[r2SCAN with HSE06 band edges] ordered Sc0.125Ga0.875N (Cm), Sc vacancy (VSc): emission linewidth at 300 K for hole capture by the -1 charge state = 0.36 eV